{"compound": "wz-Al0.67Sc0.33N with a cation-site Y concentration of 8.33%", "system": "Al28Sc16Y4N48 SQS (one configuration), (0001) film strained biaxially by -3%, homogeneous +P to -P or reverse switching through the layered hexagonal structure", "method": "DFT-r2SCAN", "remark": "not checked against measurements", "ferroelectric switching energy barrier [meV per formula unit]": 426.5, "energy difference between the reversed and initial states at fixed dopant positions [meV per formula unit]": 6.7}
{"compound": "wurtzite-structure AlN containing 8.33 at.% calcium and 8.33 at.% silicon relative to total cations", "system": "(0001) film biaxially strained by +1%, one Al40Ca4Si4N48 SQS, P reversal in 48 f.u., lowest path found, path unconstrained", "method": "DFT-r2SCAN", "remark": "not checked against measurements", "ferroelectric switching energy barrier [meV per formula unit]": 74.7}
{"compound": "wz-AlN with a cation-site Y concentration of 25%", "system": "zero stress, single Al36Y12N48 SQS, homogeneous polarization switching via the nonpolar h-BN-like phase", "method": "DFT-PBEsol", "remark": "not checked against measurements", "ferroelectric switching energy barrier [meV per formula unit]": 188.7, "energy difference between the reversed and initial states at fixed dopant positions [meV per formula unit]": 9.7}
{"compound": "Pca2₁ ZrO2", "system": "(111) film, εxx = εyy = +3%, lowest unconstrained switching pathway found, 32 f.u. switched", "method": "DFT-r2SCAN", "remark": "not checked against measurements", "ferroelectric switching energy barrier [meV per formula unit]": 11.7}
{"compound": "polar orthorhombic (Pca21) ZrO2 with Mg on 3.12% of the cation sites and compensating vacancies on 1.56% of the O sites", "system": "(001) film at -3% biaxial strain, one quasi-random Zr31MgO63 cell, uniform polarization reversal with the polar and spacer layers swapping roles", "method": "r²SCAN+rVV10", "remark": "not checked against measurements", "ferroelectric switching energy barrier [meV per formula unit]": 53.3, "energy difference between the reversed and initial states at fixed dopant positions [meV per formula unit]": 29.1, "Ps along c (ΔP/2) [μC/cm²]": 59.3}
{"compound": "polar orthorhombic (Pca21) Hf0.5Zr0.5O2 with Ga on 6.25% of the cation sites and compensating vacancies on 1.56% of the O sites", "system": "(111) film at 0% biaxial strain, one quasi-random Hf15Zr15Ga2O63 cell, lowest unconstrained path found for polarization reversal in 32 formula units", "method": "DFT-PBEsol", "remark": "not checked against measurements", "ferroelectric switching energy barrier [meV per formula unit]": 28.9}
{"compound": "La,Si-codoped polar orthorhombic (Pca2_1) Hf0.5Zr0.5O2 with La on 6.25% and Si on 3.12% of the cation sites and compensating vacancies on 1.56% of the O sites", "system": "cell relaxed to zero stress, single Zr15Hf14La2SiO63 SQS, lowest-energy polarization inversion path found with no imposed uniformity, 32 f.u.", "method": "DFT-r2SCAN", "remark": "not checked against measurements", "ferroelectric switching energy barrier [meV per formula unit]": 16.5}
{"compound": "polar orthorhombic (Pca21) Hf0.5Zr0.5O2 with La on 12.5% of the cation sites, Ti on 6.25% of the cation sites and compensating vacancies on 3.12% of the O sites", "system": "stress-free, one quasi-random Hf13Zr13La4Ti2O62 cell, uniform polarization reversal with the polar and spacer layers swapping roles", "method": "DFT-r2SCAN", "remark": "not checked against measurements", "ferroelectric switching energy barrier [meV per formula unit]": 43.0, "energy difference between the reversed and initial states at fixed dopant positions [meV per formula unit]": 38.8, "Ps along c (ΔP/2) [μC/cm²]": 38.6}
{"compound": "wurtzite-structure AlN containing 8.33 at.% zinc and 8.33 at.% titanium relative to total cations", "system": "zero stress, single Al40Zn4Ti4N48 SQS, homogeneous polarization switching via the nonpolar h-BN-like phase", "method": "DFT (LDA)", "remark": "not checked against measurements", "ferroelectric switching energy barrier [meV per formula unit]": 144.3, "energy difference between the reversed and initial states at fixed dopant positions [meV per formula unit]": 3.1, "Ps along c (ΔP/2) [μC/cm²]": 131.4}
{"compound": "polar orthorhombic (Pca21) ZrO2 with Sn on 3.12% of the cation sites", "system": "cell relaxed to zero stress, single Zr31SnO64 SQS, lowest-energy polarization inversion path found with no imposed uniformity, 32 f.u.", "method": "DFT-r2SCAN", "remark": "not checked against measurements", "ferroelectric switching energy barrier [meV per formula unit]": 36.9}
{"compound": "polar orthorhombic (Pca21) ZrO2 with Ti on 6.25% of the cation sites", "system": "(111) film at -2% biaxial strain, one quasi-random Zr30Ti2O64 cell, uniform polarization reversal through the tetragonal structure", "method": "r²SCAN+rVV10", "remark": "not checked against measurements", "ferroelectric switching energy barrier [meV per formula unit]": 30.3, "energy difference between the reversed and initial states at fixed dopant positions [meV per formula unit]": -1.7, "Ps along c (ΔP/2) [μC/cm²]": 57.9, "out-of-plane spontaneous polarization [μC/cm²]": 34.5}
{"compound": "polar orthorhombic (Pca21) HfO2 with Dy on 12.5% of the cation sites and compensating vacancies on 3.12% of the O sites", "system": "stress-free, one quasi-random Hf28Dy4O62 cell, lowest unconstrained path found for polarization reversal in 32 formula units", "method": "DFT-PBEsol", "remark": "not checked against measurements", "ferroelectric switching energy barrier [meV per formula unit]": 34.7}